Calculated properties

Formula, Symmetry, System, Functional, Remark, Isotropic part of the ³⁵Cl hyperfine interaction [MHz], b(³⁵Cl) (with A∥ = a + 2b) [MHz]
4H-SiC, P63mc, "Cl on C's site next to a vacancy of Si, 4H polytype, charge +2, spin 3/2, on the hexagonal site of Si and the quasi-cubic site of C, about Cs symmetry, nucleus: Cl with 3 Si at 2.29 to 2.34 Å, part of the defect, 3.04 Å from the atom with the most spin", r2SCAN on HSE06 geometries, a state with opposed spins is lower; the ground state is unsure; the isotropic part lacks core polarization; in a test radical the isotropic part was over 25% off the all-electron value, 19.6, 2.13